{"formula": "rhombohedral BaCN2", "case": "(41-50) surface plane, top layer N, then BaC (out of BaCN), half a plane of N, Ba, C, N (out of BaCN), BaC and N", "xc": "DFT-r2SCAN", "surface formation energy [J/m^2]": 0.25}
{"formula": "Zr2VMo3", "sg": "R-3m", "case": "(10-11) surface, ending in half a plane of Mo over Zr", "xc": "DFT-r2SCAN", "displacement of surface molybdenum atoms away from the middle of the slab [angstrom]": -0.32}